DFT results

Within r2SCAN+rVV10, ordered CdSe₀.₈S₀.₂ (space group Imm2) is found to have a D_calc of 5.46 g/cm3, a decomposition energy (negative if stable) of 3 meV atom⁻¹ and a cohesive energy of 2.79 eV/atom.